First-principles data

Q: What does r2SCAN meta-GGA give for magnesium-site aluminum (AlMg) in PdLaMg2 (space group No. 63) (1 in 12)?
A: The D(E) averaged from about 0.4 eV below to about 0.4 eV above E_F is 0.523 states/eV per atom.

Task: estimate the OFR2 result for tin-site antimony (SbSn) in ordered Fe3Sn0.5Si0.5 (space group No. 123) (1 in 4) (remark: doubtful: it includes the strain energy of another functional's geometry).
Answer: ΔE_sub 0.0 eV

Task: estimate the PBEsol+DMFT result for Cu3AgCo (space group No. 107).
Answer: largest local d moment surviving at long times in the paramagnet 1.296 μ_B and largest instantaneous d-shell moment m_inst 1.709 μ_B

Q: What does GGA-PBEsol give for the neutral tungsten vacancy (VW) in CoRh2W (space group No. 40) (32-atom cell)?
A: The average outward displacement of the defect's nearest neighbors is 0.001 angstrom and the maximum host-atom displacement is 0.045 angstrom.

Q: What does GGA-PBEsol give for neutral platinum on the silicon site (PtSi) (site 4 of 8) in NiPtTi6Si8 (space group No. 6) (32-atom cell, from the pure elements)?
A: The formation energy E_f is -0.6 eV.

Q: What does HSE03 give for a hafnium substitutional (HfZr) in fcc zirconium (1 in 27)?
A: The D(E) averaged from about 0.4 eV below to about 0.4 eV above E_F is 1.280 states/eV per atom.

Q: What does r2SCAN meta-GGA give for Ni2PdTi2 (space group No. 127)?
A: The volume per atom is 14 A^3/atom.

Task: estimate the GAM result for the (110) surface of Zr4Co (space group Ibam) (10.9 Å film).
Answer: D(E) averaged from about 0.2 eV below to about 0.2 eV above E_F 1.189 states/eV per atom

Task: estimate the r2SCAN+SOC result for Zn5Cu4Rh(110) surface (space group No. 123) (8.3 Å film).
Answer: D(E) averaged from about 0.2 eV below to about 0.2 eV above E_F 0.378 states/eV per atom

Q: What does r2SCAN+D3(BJ)-ATM give for Cd substituting for Zn in ZnInPS (space group R3m) (1 in 7)?
A: The ΔE_sub is 0.1 eV.

Q: What does EAM (force field) give for Cu7Ni3(010) surface (space group No. 12) (7.1 Å film)?
A: The surface energy per unit area is 2.4 J m-2.

Q: What does r2SCAN meta-GGA give for the neutral sulfur vacancy (VS) (site 3 of 7) in Zn7MgS7Te (space group No. 1) (32-atom cell)?
A: The average outward displacement of the defect's nearest neighbors is -0.186 angstrom and the maximum host-atom displacement is 0.758 angstrom.

Task: estimate the r2SCAN meta-GGA result for Si substituting for As in Sc8CAs3S3 (space group R-3m) (1 in 6).
Answer: D(E) averaged from about 0.4 eV below to about 0.4 eV above E_F 0.499 states/eV per atom

Q: What does GGA-PBEsol give for the neutral hydrogen interstitial (H_i) in GaAg8 (space group No. 139) (27-atom cell, Ga-rich)?
A: The formation energy E_f is 0.5 eV.

Task: estimate the SevenNet-l3i5 (machine-learned potential) result for Ni4Nb2TiZrSi8 (space group No. 107).
Answer: compression modulus 181 GPa

Q: What does HSE12 give for a (110) thin film of In3Zr5 (about 8 Å thick ({101} on the underlying tetragonal axes), with Sn for the outermost In)?
A: The D(E) averaged from about 0.2 eV below to about 0.2 eV above E_F is 0.711 states/eV per atom.

Q: What does HSE12 give for HgCd4S2Se3(11-20) surface (space group No. 160) (8.5 Å film)?
A: The calculated E_g^dir is 2.386 eV.

Task: estimate the SCAN+rVV10 result for selenium-site phosphorus (PSe) (site 1 of 3) in W3TaS2Se6 (space group No. 187) (1 in 18) (remark: doubtful: it includes the strain energy of another functional's geometry).
Answer: ΔE_sub 1.4 eV

Q: What does PBEsol+DMFT give for MgVO3 (space group Cmcm)?
A: The largest local d moment surviving at long times in the paramagnet is 1.013 μ_B and the largest instantaneous d-shell moment m_inst is 1.585 μ_B.

Task: estimate the PET-OMat-S (machine-learned potential) result for neutral selenium on the sulfur site (SeS) in BiKSSe (space group No. 160) (28-atom cell, from the pure elements).
Answer: formation energy E_f 0.0 eV

Q: What does HSE06+D3(BJ) give for W9Nb3S16Cl2Te6 (space group No. 143) (close pair) (remark: doubtful: it includes the strain energy of another functional's geometry)?
A: The pair binding energy (negative = bound) is 1.105 eV.

Task: estimate the GW (G0W0@r2SCAN) result for a neutral Cl vacancy in rorisite (CaFCl) (space group P4/nmm) (under +1.2% of biaxial strain in the (001) plane, 24-atom cell).
Answer: calculated width of the largest electronic gap close to E_F 4.925 eV and calculated E_gap (HOMO-LUMO) 2.134 eV

Q: What does HSE06+D3 give for Sn3GeSSe7 (space group Cm)?
A: The calculated band gap is 1.2 eV.

Q: What does HISS+SOC give for AlAu4Pd (space group No. 38)?
A: The D(E) averaged from about 0.2 eV below to about 0.2 eV above E_F is 0.275 states/eV per atom.

Q: What does PBEsol+DMFT give for the neutral gold vacancy (Vac_Au) (next to 4 Ag and 8 Au) in AgAu6V (space group No. 123) (32-atom cell)?
A: The largest local d moment surviving at long times in the paramagnet is 3.249 μ_B and the largest instantaneous d-shell moment m_inst is 3.423 μ_B.

Q: What does HSE06 hybrid DFT give for KCrO2 (potassium chromite) (space group No. 194) (remark: not the ground state)?
A: The cell length a is 3.052 angstrom, the unit-cell edge length c is 11.88 angstrom, the crystal density is 4.264 g/cm^3, the mean distance to the closest neighbouring atom is 2.182 angstrom and the minimum distance between any two atoms is 2.029 angstrom.

Task: estimate the r2SCAN+rVV10 result for an ultrathin sheet of MoTaS3Te (space group No. 10) (2 layers).
Answer: mean distance to the closest neighbouring atom 2.472 angstrom, separation of the outermost nuclei along the surface normal 10.11 angstrom and average spacing between neighboring layers 6.841 angstrom

Q: What does LDA+U give for Co substituting for Zn in ZnWO4 (space group P2/c) (1 in 8)?
A: The calculated width of the largest electronic gap close to E_F is 1.906 eV and the calculated E_gap (HOMO-LUMO) is 1.906 eV.

Q: What does r2SCAN meta-GGA give for the neutral hafnium vacancy (VHf) in Co2HfP2 (space group No. 164) (30-atom cell, from the pure elements)?
A: The formation energy E_f is 3.4 eV.

Task: estimate the HSE06 hybrid DFT result for fluorine-site oxygen (OF) in PbPdF6 (space group No. 148) (1 in 24) (remark: doubtful).
Answer: calculated width of the largest electronic gap close to E_F 2.934 eV

Q: What does r2SCAN+D3(BJ) give for a neutral Se vacancy (site 5 of 5) in Sn4GeSe10 (space group P-3m1) (45-atom cell)?
A: The average outward displacement of the defect's nearest neighbors is 0.054 angstrom and the maximum host-atom displacement is 0.590 angstrom.

Q: What does GGA-PBEsol give for NiAu5 (space group C2/m)?
A: The volume per atom is 16 A^3/atom.